First-principles data

Within DFT (LDA), Zn<sub>2</sub>Sn<sub>3</sub>CdO<sub>6</sub> (No. 99) (remark: doubtful: it includes the strain energy of another functional's geometry) is found to have a formation energy per atom of -1.2 eV per atom.

ReMoS<sub>3</sub>Se (No. 156) was studied in r2SCAN+D3(BJ)-ATM, where its DOS within ~0.4 eV of E<sub>F</sub> equals 0.392 states/eV per atom, its spin polarisation near the Fermi level equals 26.34 % and its largest on-site spin moment equals 0.478 μ_B.

Within DFT-PBE, CuSbBr<sub>4</sub> (No. 10) (P = 2 GPa) is found to have a calculated minimum vertical band gap of 0.760 eV.

Within DFT-PBE, Ni<sub>4</sub>Mg<sub>8</sub>B (No. 227) is found to have a cell length a of 11.91 Å.

NiCo<sub>3</sub>Fe<sub>2</sub> (No. 156) (+3% biaxial strain parallel to (11-20)) was studied in DFT (LDA), where its DOS within ~0.2 eV of E<sub>F</sub> equals 1.185 states/eV per atom, its spin polarisation near the Fermi level equals -64.93 % and its largest on-site spin moment equals 2.523 μ_B.

Within DFT (LDA), Ge<sub>2</sub>SiN<sub>4</sub> (No. 122) (-0.75% biaxial strain parallel to (100)) is found to have an average volume per atom of 10 Å^3/atom.

Within WC, NbMo2 (P-3m1) (+1.2% biaxial strain in the (0001) plane) is found to have a DOS within ~0.2 eV of E<sub>F</sub> of 0.559 states/eV per atom.

Within DFT-r2SCAN, AlNb (No. 123) is found to have a DOS within ~0.2 eV of E<sub>F</sub> of 0.464 states/eV per atom and an avg. Fermi velocity v<sub>F</sub> of 5.472 10⁵ m/s.

Within PET-MAD-S 1.6 (machine-learned potential), Nb<sub>3</sub>HfN<sub>4</sub> (No. 166) is found to have a compression modulus of 246 GPa.

BaK<sub>2</sub>Si<sub>4</sub> (No. 46) was studied in r2SCAN+D4, where its hole effective mass m<sub>h</sub>* harmonically averaged over directions equals 1.113 m0.

Within DFT-PBEsol, MgZn4S4Se (R3m) (-1.2% biaxial strain in the (0001) plane) is found to have an ε<sub>zz</sub> (z normal to the (0001) plane) of 0.821 %.

Within DFT-PBEsol, InAlPSb (P3m1) (on the lattice of InAlAsSb) is found to have an arithmetic mean of the Voigt and Reuss shear moduli of 28.03 GPa, a Young's modulus (Voigt–Reuss–Hill average) of 69.78 GPa, a C11 of 85.88 GPa, a C12 of 29.20 GPa, a C13 of 19.18 GPa and a C33 of 103.7 GPa.

InGa7Se8 (P3m1) was studied in PBE+D3(BJ), where its formation energy per atom equals -0.5 eV per atom.

CsH2SbO4 (P21) (-0.75% biaxial strain in the (001) plane) was studied in revPBE, where its average volume per atom equals 20 Å^3/atom.

Within PW91, PdFe (Pm-3m) (on the lattice of CoFe) is found to have a DOS within ~0.2 eV of E<sub>F</sub> of 1.284 states/eV per atom, an avg. Fermi velocity v<sub>F</sub> of 3.283 10⁵ m/s, a spin polarisation near the Fermi level of -72.16 % and a largest on-site spin moment of 2.686 μ_B. Experimentally, unstrained PdFe (CuAuI type, P4/mmm) has an ordered moment of 2.85 μB (for Fe).

Within DFT-PBEsol, ordered CaMg<sub>1.75</sub>Zn<sub>0.25</sub> (No. 38) (+2% biaxial strain parallel to (001)) is found to have a cell length a of 9.903 Å, a b-axis length of 6.280 Å, a lattice parameter c of 10.45 Å, a ρ<sub>calc</sub> of 2.022 g/cm3, a ⟨d<sub>NN</sub>⟩ of 3.146 Å and a smallest first-neighbour distance of zinc of 2.944 Å.

Al<sub>2</sub>GaYN<sub>4</sub> (No. 12) (uniaxially strained by -1% along [100]) was studied in DFT-r2SCAN, where its effective mass of electrons equals 0.48 m0.

Within DFT (LDA), HfSnPb<sub>2</sub>O<sub>6</sub> (No. 123) is found to have a formation energy per atom of -2.2 eV per atom.

Within SCAN, Sn<sub>2</sub>Zr<sub>4</sub>CN (No. 164) (remark: doubtful: it includes the strain energy of another functional's geometry) is found to have a formation energy per atom of -1.1 eV per atom.

Within DFT-PBEsol, HfZrPbBaO<sub>6</sub> (No. 99) (P = 5 GPa) is found to have a calculated band gap of 3.3 eV.

ordered BaZr<sub>0.5</sub>Ti<sub>0.5</sub>O<sub>3</sub> (No. 123) (-1.5% biaxial strain parallel to (110)) was studied in DFT-PBE (remark: doubtful), where its hole effective mass m<sub>h</sub>* harmonically averaged over directions equals 1.344 m0.

Within DFT-PBEsol, a two-dimensional structure of VHfSe<sub>2</sub>Te<sub>2</sub> (remark: doubtful) is found to have a WF of 4.8 eV.

MgZnO2 (P-4m2) (-1.5% biaxial strain in the (001) plane) was studied in DFT-r2SCAN, where its average volume per atom equals 12 Å^3/atom.

PbZn (No. 221) was studied in PET-OMAD-S (machine-learned potential), where its arithmetic mean of the Voigt and Reuss shear moduli equals 4.70 GPa, its Young's modulus (Voigt–Reuss–Hill average) equals 13.62 GPa, its C11 equals 50.89 GPa, its C12 equals 42.74 GPa, its C44 equals 5.17 GPa and its polycrystalline Poisson's ratio ν (Hill average) equals 0.450.

ordered W<sub>0.5</sub>Mo<sub>0.5</sub>S<sub>2</sub> (No. 187) (+1.2% biaxial strain parallel to (0001)) was studied in vdW-DF, where its average volume per atom equals 20 Å^3/atom.

A two-dimensional structure of WSeTe (in-plane strain: -2.4%, biaxial) was studied in DFT-PBEsol, where its ionization potential equals 4.8 eV.

AlIn<sub>2</sub>N<sub>3</sub> (No. 164) was studied in PET-OMat-S (machine-learned potential), where its compression modulus equals 178 GPa.

PtFe<sub>3</sub>Li<sub>3</sub>O<sub>8</sub> (No. 166) was studied in PET-OMat-S (machine-learned potential) (remark: not the ground state), where its arithmetic mean of the Voigt and Reuss shear moduli equals 47.27 GPa, its Young's modulus (Voigt–Reuss–Hill average) equals 122.6 GPa, its C11 equals 246.2 GPa, its C12 equals 80.13 GPa, its C13 equals 41.22 GPa and its C33 equals 138.3 GPa.

ordered Ge<sub>2.5</sub>Si<sub>0.5</sub>N<sub>4</sub> (No. 6) (uniaxially strained by +1% along [010]) was studied in DFT-PBEsol, where its maximum distance from N to its first-shell neighbors equals 1.873 Å and its average transverse strain equals -0.205 %.

Hf5C3Sn2 (C2/m) (at 3 GPa) was studied in DFT (LDA), where its cell length a equals 5.646 Å, its b-axis length equals 3.261 Å, its lattice parameter c equals 16.81 Å, its ρ<sub>calc</sub> equals 12.59 g/cm3, its ⟨d<sub>NN</sub>⟩ equals 2.381 Å and its average distance from the Sn site to its 6 nearest neighbors equals 2.995 Å.

Within rev-vdW-DF2, ZnGeO<sub>2</sub> (No. 8) (at the lattice parameters of SnGeO<sub>2</sub>) is found to have a ⟨d<sub>NN</sub>⟩ of 1.985 Å and an average distance from the Zn site to its 4 nearest neighbors of 2.184 Å.

Within DFT-PBEsol, ScCu3Se3 (R-3) is found to have an average volume per atom of 18 Å^3/atom.